Simulation summary

## Cd7S5Te2 (R3m)
r2SCAN results
formation energy: -0.7 eV atom⁻¹

## CoAl2 (#139)
PBEsol results
formation energy: -0.4 eV atom⁻¹

## Rb2KTeH (#123), +2% strain applied along the [100] axis
SevenNet-l3i5 (machine-learned potential) results
strain energy: 1.068 meV per atom
uniaxial stress (+ tensile, − compressive): 0.477 GPa

## Ca3GaO (#221), (001)-plane biaxial strain: -1.6%
r2SCAN results
remark: doubtful: the k-mesh, or the interpolation on it, may be too coarse
volume: 21 Å³/atom

## BiCuO4 (Cmmm)
PET-OMat-S (machine-learned potential) results
softest optical mode frequency at q = 0 (negative if unstable): 50.22 cm^-1

## CaZnAgGa (F-43m)
MS0 results
formation energy: -0.2 eV atom⁻¹

## LaScSbTe (#160)
MS1 results
electronic density of states near the Fermi level (within about 0.2 eV): 0.446 states/eV per atom
Fermi velocity averaged over the Fermi surface: 5.698 10⁵ m/s

## KLiHgF6 (#149)
HSE06 results
calculated VBM–CBM gap: 0.0 eV

## AuCuGa2O4 (P-6m2)
PET-MAD-S 1.6 (machine-learned potential) results
bulk elastic modulus: 166 GPa

## Ru2AgCu3 (#38)
r2SCAN+rVV10 results
volume: 13 Å³/atom

## SrGaAlS4 (#125)
HSE06 results
volume: 24 Å³/atom

## Mg2Zn3Se5 (R3m)
GW (G0W0 from r2SCAN) results
calculated VBM–CBM gap: 3.0 eV

## Ti4Ga3Si5 (Cm)
r2SCAN results
formation energy: -0.5 eV atom⁻¹

## KTlBa2Br6 (#146)
PET-MAD-S 1.6 (machine-learned potential) results
bulk elastic modulus: 16 GPa

## Pb3SnSSe3 (#8)
GLLB-SC results
remark: doubtful
average electron effective mass: 0.21 m_e

## Sc2S (#164), +2.4% strain applied along the [1-100] axis
PBEsol results
remark: without LO-TO splitting
ω_max(Γ): 347 cm^-1

## BaSr3SbBr5 (#44), (010) biaxial strain, ε_∥ = -2.4%, ε_⊥ = 0
r2SCAN results
remark: without LO-TO splitting
ω_max(Γ): 166 cm^-1

## Ga5Sb2As3 (#119)
PBEsol results
softest optical mode frequency at q = 0 (negative if unstable): 45.06 cm^-1

## β-anhydrous oxalic acid, at 1 GPa
PBEsol+D3(BJ) results
calculated minimum direct energy gap: 3.393 eV

## Y2Mn3RuSi4 (#21)
PBEsol results
remark: doubtful: it relaxed to a cell whose proportions differ from the given one's by over 8%
net spin moment: 0.6 μB/atom

## Mg2SeTe (I-42d), -1.5% biaxial strain in the (100) plane
PBEsol results
strain energy: 1.626 meV per atom
average in-plane normal stress (+ tensile, − compressive): -0.588 GPa

## W2IrNi (#25), ε = +3% along [100], all other strain components zero
PET-OMat-S (machine-learned potential) results
strain energy: 18.30 meV per atom
uniaxial stress (+ tensile, − compressive): 12.92 GPa

## TeBr3 (#8)
HISS+SOC results
calculated minimum direct energy gap: 2.950 eV

## TaCoCuAl (Pmm2)
PBEsol+DMFT results
calculated VBM–CBM gap: 0.0 eV